| formula | theory | length of the breaking Ti-C bond in the transition state [Å] | rigid-slab imaginary frequency at the first-order saddle point, given as a positive number [cm-1] | transition-state net Bader charge of the adsorbate [e] | ZPE correction to the forward barrier [eV] |
|---|---|---|---|---|---|
| the reaction Ti(CH3)Cl* → TiCl* + CH3* on Al-terminated Al3Ti(110) | rev-vdW-DF2 | 3.72 | 22 | -0.37 | 0.00 |